At the ωB97X-D3(BJ) level, gaseous TaBr4 (name: tantalum tetrabromide) shows a Ta–Br distance (center to ligand) of 2.413 Å, a smallest Br–Ta–Br bond angle of 105 degrees and a largest Br–Ta–Br bond angle of 118 degrees.